Formula; Symmetry; System; lab value; Functional; Remark; Result
Pt2PdSrO6; Cmmm, orthorhombic; under biaxial strain of +4.5% in the (100) plane, other dimensions fixed; -; r²SCAN; -; "density of states within about 0.2 eV of the Fermi level 0.224 states/eV per atom; energy relative to the unstrained cell 59.37 meV/atom; mean in-plane stress, positive in tension 15.31 GPa"
RuLaSr2O6; R-3, rhombohedral; -; -; GAM; not the ground state; energy of formation -2.0 eV/atom
A15 IrMo3; -; uniaxially strained by +2% along [111]; unstrained IrMo3 (A15, Pm-3n): a = 4.959 Å; r²SCAN; -; "lattice constant a 4.977 Å; density 12.94 g/cm³; mean distance to the nearest neighbour 2.558 Å; shortest distance from Ir to its first shell of neighbours 2.767 Å; longest distance from Ir to its first shell of neighbours 2.798 Å; mean transverse strain -0.693 %"
PbGe2SSeTe; I4mm, tetragonal; -; -; r²SCANh+SOC; -; calculated smallest direct gap 0.681 eV
IrTaSi; F-43m, cubic; -; -; GGA-PBEsol; -; "Poisson's ratio (Hill average) 0.328; longitudinal speed of sound in a polycrystal 5.170 km/s; transverse speed of sound in a polycrystal 2.617 km/s; elastic Debye temperature 339.2 K; hole mass (harmonic mean over directions) 0.685 m_e"
In2AsP; P4/mmm; -; -; r²SCAN; -; "density 6.371 g/cm³; mean distance to the nearest neighbour 2.796 Å; mean distance from P to its 6 nearest neighbours 2.796 Å; mean distance from As to its 6 nearest neighbours 2.796 Å"
ZrTa3C4; P-6m2, hexagonal; -; -; rSCAN; doubtful: it includes the strain energy of another functional's geometry; energy of formation -0.7 eV/atom
AgSeO3; P21/m, monoclinic; -; -; HSE; -; calculated smallest direct gap 2.524 eV